With HSE, we obtain for AuNb8Se20 (C2/m, no. 12) a theoretical bandgap of 0.00 eV. Calculations on Y2CuGe2O8 (Cm) with HSE yield a theoretical bandgap of 4.03 eV. With HSE, we obtain for Rb4S4Si (P42/nmc, no. 137) a theoretical bandgap of 3.85 eV. Calculations on Al2GeS4 (C2/m, no. 12) with HSE yield a theoretical bandgap of 0.93 eV. Calculations on NiPd2Pt (C2/m) with r²SCAN yield a theoretical bandgap of 0.00 eV. With HSE, we obtain for LiNaTe (Pnma, no. 62) a theoretical bandgap of 3.23 eV. With r²SCAN, we obtain for Cu4Mg2O21V6 (P1, no. 1) a theoretical bandgap of 1.24 eV. With HSE, we obtain for AsHK2 (Cmcm, no. 63) a theoretical bandgap of 1.90 eV. With r2SCAN+rVV10, we obtain for Ca5Sb3 (P63/mcm, no. 193) a theoretical bandgap of 0.00 eV. With HSE, we obtain for TlMnBrCl2 (P4/mmm) a theoretical bandgap of 4.60 eV. With HSE, we obtain for PdSrTe (P63/mmc, no. 194) a theoretical bandgap of 0.49 eV. Calculations on Cu3Pd2Y2 (C2/m, no. 12) with r²SCAN yield a theoretical bandgap of 0.00 eV.